Calculated properties

Within r²SCAN+SOC, CeScSi in I4/mmm is found to have a net magnetization of 0.63 μB/atom.
paramontroseite vanadium dioxide (under biaxial strain of +2% in the (001) plane) was studied in HISS, where its net magnetization equals 0.33 μB/atom.
FeMnPt3Ni4 in Imm2 was studied in DFT (PBEsol), where its net magnetization equals 0.96 μB/atom.
Within optB86b-vdW, VPd₃Au₂ in Cmmm (in the TiPd₃Au₂ lattice) is found to have a net magnetization of 0.27 μB/atom.
W₃Fe₅ in P4/mmm (under 1.5 GPa) was studied in WC, where its net magnetization equals 1.15 μB/atom.
SrRhO3 in Imma was studied in DFT-LDA, where its net magnetization equals 0.10 μB/atom.
Within DFT-LDA, NbCo₃ in Fmmm is found to have a net magnetization of 0.32 μB/atom. Experiment gives NbCo3 (C15, Fd-3m) a saturation moment per atom of 0.128 μB.
Within DFT-LDA, SrMn2Sb2 in I4/mmm (at 0.5 GPa) is found to have a net magnetization of 0.00 μB/atom.